Calculated properties

crystal & space group & system & theory & remark & surface energy [J/m²] \\
\hline
MnPd4Zn & P21/m, No. 11 & (010) slab, 4.1 Å thick & LDA & not the ground state; doubtful: it includes the strain energy of another functional's geometry & 2.09 \\